DFT results

According to rev-vdW-DF2, the band of the O-O stretch of OH bonded to Hf and O (one mode per cell) at the reacting site after the step O-HfCl3* + H2O2 → O-HfCl2(OOH)* + HCl (earlier: HfCl4 binds at O-H and loses Cl as HCl) on low-cristobalite SiO2(101) (single-silanol coverage: 4.9 nm⁻²) (lateral cell size 1.6 nm²) (remark: not checked against measurements; the product may have lower forms) has an infrared intensity (per cell, field normal to the surface) of 0.6 km/mol.

According to PBEsol, the band of the Si-H stretch of SiH bonded to three Si (2 modes per cell) beside the reacting site before the step Si2H6(g) → SiH3* + SiH3* (at two bonded surface atoms (bare Ge and bare Ge)) on otherwise H-covered Si(110) (1.3 nm² cell) (remark: not checked against measurements) has an infrared intensity (per cell, field normal to the surface) of 16 km/mol.

According to rev-vdW-DF2, the band of the C-H stretch of CH bonded to two C and Ir (the higher in wavenumber of 2 such; 4 modes per cell) at the reacting site after the step RuCp2 → Ru(C5H5)* + C5H5* on Ir(111), with a quarter layer of O in fcc hollows (2×2) (1.0 nm² cell) (remark: not checked against measurements; the product may have lower forms) has an infrared intensity (per cell, field normal to the surface) of 1.4 km/mol.

According to r2SCAN+rVV10, the band of the torsion of CH3 bonded to C (mixed with the skeletal bend at N bonded to two C and Si; one mode per cell) at the reacting site before the step O-SiH2(NEt2)* + H2O → O-SiH2(OH)* + HNEt2 (earlier: SiH2(NEt2)2 binds at O-H and loses NEt2 as HNEt2) on amorphous InGaZnO4 with 6.9 OH per nm² (1.2 nm² cell) (remark: not checked against measurements; one small patch, and a learned potential made the glass) has an infrared intensity (per cell, field normal to the surface) of 0.6 km/mol.

At the rev-vdW-DF2 level, the band of the skeletal bend at Hf bonded to six O (mixed with the Mo-O stretch of O bonded to two Hf and Mo; skeletal bend at Mo bonded to Cl and five O; one mode per cell) at the reacting site before the step O-H* + O-MoO2Cl* → (O)2MoO2* + HCl (earlier: MoO2Cl2 binds at O-H and loses Cl as HCl) on hydroxylated m-HfO2(001) with 7.6 bridging OH/nm² (lateral cell size 1.1 nm²) (remark: not checked against measurements; less sure, as it couples to atoms that were held) shows an infrared intensity (per cell, field normal to the surface) of 30 km/mol.

At the HSE06-D3(BJ) level, the band of the antisymmetric N-H stretch of hydrogen-bonded NH2 bonded to Si (one mode per cell) at the reacting site after the step N-H* + SiMe3(NMe2) → N-SiMe3* + HNMe2 on β-Si3N4(10-10) with 4.5 NH2 and 4.5 NH per nm² (1.3 nm² cell) (remark: not checked against measurements; the product may have lower forms) shows an infrared intensity (per cell, field normal to the surface) of 8.5 km/mol.

At the PBEsol level, the band of the antisymmetric C-H stretch of CH3 bonded to Si (2 modes per cell) at the reacting site after the step SiMe3(NMe2) → SiMe3* + NMe2* on bare Mo(110) (1.1 nm² cell) (remark: not checked against measurements; the product may have lower forms) shows an infrared intensity (per cell, field normal to the surface) of 3.4 km/mol.

At the rev-vdW-DF2 level, the band of the antisymmetric Ru-O stretch of O bonded to three Ru (3 modes per cell) at the reacting site after the step RuO4 → RuO3* + O* on adsorbate-free Ru(0001) (lateral cell size 1.0 nm²) (remark: not checked against measurements; the product may have lower forms) shows an infrared intensity (per cell, field normal to the surface) of 0.4 km/mol.